Simulation summary

When gaseous InH2(NH2) (name: amidodihydridoindium) is calculated with binary-encounter-Bethe (BEB) theory on Hartree-Fock orbitals with an ωB97M-V threshold (remark: not checked against measurements), the electron-impact ionisation rate coefficient for Maxwellian electrons at kT = 2 eV is 2.7e-16 m³/s, the electron-impact ionisation rate coefficient for Maxwellian electrons at kT = 3 eV is 2e-15 m³/s, the electron-impact ionisation rate coefficient for Maxwellian electrons at kT = 5 eV is 1.2e-14 m³/s and the electron-impact ionisation rate coefficient for Maxwellian electrons at kT = 10 eV is 5.6e-14 m³/s.
We ran r²SCAN on one S atom captured by the Sc monovacancy in scandium trialuminide (Pm-3m, No. 221) (S coordinated by 4 Al and 1 Sc) (remark: rough, from a coarse k-mesh) and found that its relaxation volume ΔV_rel is 6.4 Å3.
We ran scalar-relativistic r2SCAN on an isolated neutral Mg–V atom pair (most stable electronic state found) and found that its HOMO eigenvalue at an interatomic distance of 1 Å is -3.05 eV, its HOMO eigenvalue at an interatomic distance of 1.1 Å is -3.12 eV, its HOMO eigenvalue at an interatomic distance of 1.2 Å is -3.05 eV, its HOMO eigenvalue at an interatomic distance of 1.3 Å is -3.06 eV, its HOMO eigenvalue at an interatomic distance of 1.4 Å is -3.10 eV and its HOMO eigenvalue at an interatomic distance of 1.5 Å is -3.37 eV.
We ran rev-vdW-DF2 on SiMe3(NHSiMe3) adsorbed on Ru(0001), with a quarter layer of O in hcp hollows (2×2) (adsorbed without dissociation, 0.99/nm²) (remark: not checked against measurements) and found that its E_ad (negative values indicate attraction to the surface) is -1.11 eV.
When an In atom (neighbours O at 2.10, 2.14, 2.15, 2.16 and 2.36 Å; nearest metal In at 3.23 Å; 3.93 Å from the defect) at an O vacancy holding one H (charge 0; as H on metal; the missing O was bonded to 2 In and 2 Zn; nearest metals In at 1.9 Å, In at 2.2 Å, Zn at 2.3 Å, Zn at 2.5 Å and In at 3.5 Å) in amorphous mixed oxide of indium, gallium and zinc in the atomic proportions 1:1:4 is calculated with LAK on r2SCAN geometries (remark: a learned potential made the glass; it may ionize in a larger cell; this form is never the stable one in HSE06), the atomic s spin population ρ_s in the PAW sphere is 0.001 electrons, the p-projected spin density integrated over the atomic PAW sphere is 0.000 electrons and the d-orbital spin population in the atom's PAW sphere is 0.000 electrons.
We ran r2SCAN-D4//ωB97X-D3(BJ) on the gas-phase dissociative ionization e⁻ + Ni(CO)3(CNMe) → Ni(CO)2(CNMe) + CO⁺ + 2 e⁻ (CNMe: methyl isocyanide) (remark: not checked against measurements) and found that its thermochemical threshold E_th(0 K) is 15.21 eV.
We ran PBEsol on S at the asymmetric 60° grain boundary (-9 3 4)/(-5 -1 20) in C11b MoSi2 (putative ground state, 3.32 solutes/nm²) (remark: not checked against measurements; the solute changed the boundary's structure; a lower structure may exist) and found that its ⟨E_seg⟩ per solute atom (from its most stable bulk MoSi2 site, negative if bound) is -6.35 eV.
We ran r²SCAN on polar orthorhombic (Pca21) HfO2 with Gd on 12.5% of the cation sites and compensating vacancies on 3.12% of the O sites (film orientation (111), biaxial strain +2%, alloy model: one Hf28Gd4O62 SQS, domain state: single, tensor axes: 1 = long axis, 3 = P direction from the fluorite reference) (remark: not checked against measurements; the polar phase is strongly distorted) and found that its stiffness tensor element c11 is 282 GPa, its stiffness tensor element c22 is 356 GPa, its stiffness tensor element c33 is 362 GPa, its stiffness tensor element c23 is 124 GPa, its stiffness tensor element c13 is 92 GPa and its stiffness tensor element c12 is 117 GPa.
We ran ωB97M-V/SMD//B3LYP-D4 on the aqueous cleavage of the Ga-P bond of Ga(OH)2(H2O)-PH2 (a cluster model of GaP) by OH⁻ (2 further explicit waters, etchant at 1 mol/L, hydrolysis) (remark: this method missed its lab check; the change with temperature is unreliable; the metal has fewer neighbors than in many solids, so may react far more easily than its film; the metal may hold too few waters; ωB97M-V's barriers on metals are below measured ones) and found that its maximum Gibbs energy rise from the reactants or any minimum to a later transition state at 80 °C is 94.6 kJ mol⁻¹ and its log₁₀(k_TST/s⁻¹) per bond (80 °C, [etchant] = 1 M) is -1.1.
We ran rev-vdW-DF2 on *CH3CN → *CH2CN + *H over Co(0001) and found that its C–H distance in the transition state, breaking bond is 1.60 Å, its imaginary frequency of the transition state (magnitude, rigid slab) is 966 cm⁻¹, its net adsorbate charge at the transition state from Bader analysis is -0.89 e and its ZPE(TS) − ZPE(reactant state) is -0.17 eV.
When the reaction [Hg(H2O)6]²⁺ + C3H2O4²⁻ ⇌ [Hg(C3H3O4)(OH)(H2O)2] + 3 H2O in aqueous solution (ligand, in any protonation state: malonate) is calculated with r2SCAN-D4/SMD//B3LYP-D4 with 12 explicit outer waters (remark: the same calculation in ωB97M-V/SMD missed its lab check; the method's mean absolute error on like measurements is 1.9 log units), the log10 K_assoc at T = 25 °C is 4.9.
We ran CCSD(T)//ωB97X-D3(BJ) on the gas-phase EI fragmentation pathway SnH2Br2 + e⁻ → SnH2Br + Br⁺ + 2e⁻ (remark: not checked against measurements) and found that its thermochemical threshold E_th(0 K) is 14.99 eV.